1. orthorhombic Hf2CaO5 in Cmcm, H-on-O substitution (H_O) (next to 2 Ca and 2 Hf), 1/20 substitution: DFT (PBE) (remark: doubtful: it includes the strain energy of another functional's geometry) substitution energy 6.72 eV
2. rhombohedral SnMgAs2 in R3m, Te-on-As substitution (Te_As) (next to 3 Mg and 1 Sn), 1/14 substitution: PET-OMAD-S (machine-learned potential) substitution energy -0.54 eV
3. VMo2GeSi5 in Cm, (010) surface, 6.8 Å film: DFT (r2SCAN) density of states within about 0.2 eV of the Fermi level 0.473 states/eV per atom, spin polarisation near the Fermi level -29.82 %, largest spin moment on one atom 1.537 μB
4. monoclinic ordered Hf0.5Zr0.5O2(001) in P21/m, 7.1 Å thick film: DFT (PBEsol) (remark: doubtful: the cells may differ in a second way, such as a distortion that only some of them made, so their differences needn't come from the stated change) electron affinity 2.28 eV